Calculated properties

compound, symmetry, system, theory, remark, surface energy per unit area [J/m2]
orthorhombic HfWRe2N6(112) surface, C2221, -, DFT (r2SCAN), may be polar, 2.5
rhombohedral In3S4(0001) surface, R-3m, -, DFT (r2SCAN), -, 0.0
orthorhombic MgAl3GeN5(130) surface, Pmn21, -, DFT (r2SCAN), -, 2.1
tetragonal SiS2(101) surface, I4122, -, DFT (r2SCAN), may be polar, 0.3
NaCa2Lu2AsSe2S2, C2/m, (101) surface, r2SCAN+rVV10, -, 0.7
trigonal TiV2Mo6(11-20) surface, P-31m, -, DFT (r2SCAN), -, 3.1
tetragonal BaZnSbP(100) surface, P4/nmm, -, r2SCAN+rVV10, -, 0.7
orthorhombic BiAlTe(001) surface, Pnma, -, r2SCAN+rVV10, -, 0.5
orthorhombic Re2RuB6(021) surface, Cmcm, -, DFT (r2SCAN), -, 3.3
orthorhombic Zr3SeS5(101) surface, Pnma, -, r2SCAN+rVV10, perhaps lowered by a distortion, 0.3
ZnSiAs2, P-4m2, (210) surface, DFT (r2SCAN), -, 0.8
tetragonal Ga2SiS(102) surface, I-42d, -, DFT (r2SCAN), -, 0.8